Simulation summary

formula	symmetry	case	method	remark	result
alpha-quartz silicon(IV) oxide	P3221	defect pair of a germanium-on-silicon substitution and a germanium-on-silicon substitution (GeSi–GeSi), charge 0	r²SCAN	-	Bader atomic charge at a single Si site (distance to defect centre: 3.8 Å) 3.25 e; Bader atomic charge at a single Si site (distance to defect centre: 3.9 Å) 3.25 e; Bader atomic charge at a single Si site (distance to defect centre: 4.1 Å) 3.25 e; Bader atomic charge at a single O site (distance to defect centre: 4.4 Å) -1.63 e; Bader atomic charge at a single Si site (distance to defect centre: 4.5 Å) 3.25 e; Bader atomic charge at a single O site (distance to defect centre: 4.7 Å) -1.63 e
P6_3mc AlN	-	(0001) film at +2% biaxial strain	r²SCAN+rVV10	this method missed its lab check	ε_xx^∞ (x ⊥ c) 4.25; ion-clamped dielectric constant parallel to c 4.40
the gas-phase dissociative ionization e⁻ + WF5(NEt2) → WF5⁺ + NEt2 + 2 e⁻	-	-	ωB97M-V//ωB97X-D3(BJ)	not checked against measurements	thermochemical threshold at 0 K 12.15 eV
O vacancy near the (11-20)-oriented 4H-SiC/SiO2 interface	-	0.6 Å into the amorphous SiO2 from interface 1, at a site bonded to 2 Si	HSE06	one site in one model; this method missed its lab check	vertical charge transition level (charge +1 to 0) above the valence-band maximum of 4H-SiC 0.99 eV; E_rel (q: +1 → 0, after the vertical transition) 0.86 eV; vertical charge transition level (charge 0 to +1) above the valence-band maximum of 4H-SiC -0.14 eV; E_rel (q: 0 → +1, after the vertical transition) 0.27 eV; total mass-weighted displacement, +1/0 1.6 amu^½ Å
BiPh3 adsorbed on bare Cu(111)	-	coverage 0.67 per nm², intact	r²SCAN+rVV10	at best metastable, as a reacted form is lower in r2SCAN+rVV10	deformation energy of the surface 0.02 eV; distortion energy of the adsorbate, E_dist,ads 0.33 eV; E_int between the deformed adsorbate and surface -2.20 eV; adsorption energy contribution from nonlocal vdW correlation -1.17 eV
hydroxylated α-Al2O3(0001), with 15.3 bridging OH per nm²	-	band of the Al-O stretch of OH bonded to two Al (mixed with the motion of the slab's own bonds; one mode per cell) at the reacting site after the step O-HfCl3* + H2O → O-HfCl2(OH)* + HCl (earlier: HfCl4 binds at O-H and loses Cl as HCl), 1.4 nm² cell	rev-vdW-DF2	not checked against measurements; the product may have lower forms; less sure, as it couples to atoms that were held	integrated IR absorption intensity per cell, polarised along the surface normal 3.9 km/mol
gaseous NCCHO	-	10 Pa in 100 Pa of N2	unimolecular rate theory on ωB97M-V//PBE0-D3(BJ)	this method missed its lab check on main-group rates; faster routes may be missing	log10 of the total unimolecular decomposition rate constant in s⁻¹ at 100 °C, one-step channels -24.1; log10 of the total unimolecular decomposition rate constant in s⁻¹ at 200 °C, one-step channels -16.4; log10 of the total unimolecular decomposition rate constant in s⁻¹ at 300 °C, one-step channels -11.4; log10 of the total unimolecular decomposition rate constant in s⁻¹ at 400 °C, one-step channels -7.9; temperature for a total one-step unimolecular decomposition rate of 0.01 s⁻¹ 700 °C
diamond cubic elemental silicon	Fd-3m	defect pair of interstitial fluorine and a substitutional arsenic dopant (F_i–As_Si), charge 0, C3v symmetry	PBEsol at r²SCAN's lattice	-	F–Si bond length at the defect (64-site supercell) 1.798 Å
pristine molybdenum (110) substrate	-	C atom (in C5H4; bonded to H and 2 C, and to Mo of the surface; one of 2 alike) of the adsorbed product of the step C5H5* → C5H4* + H* (earlier: Cp is adsorbed alone), coverage 0.89 per nm²	RPBE ΔSCF on r²SCAN+rVV10 geometries	not checked against measurements; the product may have lower forms	core-level C 1s binding-energy shift (relative to C bonded to H and 2 C in gaseous CpH, 1.35 and 1.46 Å from its heavy neighbours, after adding the adsorbate-free surface's work function) -1.18 eV
two-atom system of uncharged Mo and Bi in free space	-	lowest electronic state found, relative to the separate atoms	scalar-relativistic LDA	not checked against measurements	pair potential V(r) at r = 0.4 Å 7904.6 eV; pair potential V(r) at r = 0.45 Å 5526.9 eV; pair potential V(r) at r = 0.5 Å 3973.5 eV; pair potential V(r) at r = 0.6 Å 2204.7 eV; pair potential V(r) at r = 0.7 Å 1285.1 eV; pair potential V(r) at r = 0.8 Å 764.0 eV
3C-SiC	F-43m	vacancy of C next to interstitial H, 3C polytype, charge 0, spin 1/2, about C2v symmetry, nucleus: Si with 3 C at 1.88 to 1.97 Å, 3.18 Å from the atom with the most spin, mean of 2 alike	DD-PBE0 on HSE06 geometries	-	∫(ρ↑ − ρ↓) dV over the atom's Voronoi cell 0.036 electrons
Pbcn Hf0.5Zr0.5O2 (101) slab in vacuum (12 cation layers)	-	indexed on a 4.9 × 5.7 × 5.2 Å cell, Hf and Zr in alternate planes, bare	one-shot HSE06 on r²SCAN+rVV10 orbitals and geometries	not checked against measurements	surface energy per unit area (mean of both faces) 1.53 J m-2; ΔE vs. bulk monoclinic (P21/c) 408.1 meV per cation; E(parent bulk) − E(monoclinic P21/c bulk) 82.2 meV per cation
Ca-doped tetragonal (P42/nmc) HfO2 with Ca on 6.25% of cation sites and compensating vacancies on 3.12% of O sites	-	clamped to the polar phase's (111) plane at +2% biaxial strain, in its own lowest orientation, one quasi-random Hf30Ca2O62 cell	PBEsol	not checked against measurements; the tetragonal cell is distorted, and is tetragonal only on average	average ion-clamped dielectric constant ε_∞ 5.01
free-standing (001) slab of monoclinic (P21/c) ZrO2 with 6 cation layers	-	with 2 HCl taken up on each face per 27 Å² cell	HSE06 on r²SCAN+rVV10 geometries	not checked against measurements	surface energy per unit area (mean of both faces, relative to the crystal and free HCl at 0 K) -0.09 J m-2; formation energy relative to monoclinic P21/c bulk and gas-phase HCl at 0 K -25.0 meV per cation; average adsorption energy E_ads per HCl molecule, referenced to the clean slab (negative if favourable) -1.312 eV
the reaction SiHI3* → SiHI2* + I* on Si-terminated MnP-type RhSi(011) (axes b < a < c)	-	-	rev-vdW-DF2	this method missed its lab check; no saddle was found on the path; the top lies below the separated reactants or products	E_max(proposed path) − E(adsorbed reactant) -0.04 eV; highest energy on the proposed pathway, relative to the vapor-phase reactant -0.92 eV
the gas-phase reaction Al(N(CH3)2)2F → Al(N(CH3)2)(CH3N)F + CH3	-	-	r²SCAN-D4//PBE0-D3(BJ)	not checked against measurements	enthalpy of reaction at 298 K 328.4 kJ/mol